compound  space group  method  reflectance (λ = 450 nm) [%]  reflectance (λ = 550 nm) [%]  reflectance (λ = 633 nm) [%]  reflectance (λ = 650 nm) [%]
Y2AgAu  P4/mmm  r²SCAN  27  39  52  55
Ag2GaTeSe4  P1  r²SCAN+rVV10  36  38  34  33
Y4Ru3  I-43m  r²SCAN  44  50  53  53
HfNi2Cu  Pmmn  r²SCAN  52  53  56  56
BaScGa2  P4/mmm  r²SCAN  53  55  59  58
LiMgPtSb  F-43m  r²SCAN  45  44  44  44
Y5PtCu4  P4/mmm  r²SCAN  31  40  51  56
Ti4Ni2N  Fd-3m  r²SCAN  56  46  46  47